- Co3GaSc2(0001) surface (P6_3/mmc, hexagonal): RPBE DFT-RPBE adsorption energy Ead of molecularly adsorbed N2 -1.14 eV
- CeNi4Si(010) surface (Cmmm, orthorhombic): RPBE DFT-RPBE adsorption energy Ead of molecularly adsorbed N2 -0.11 eV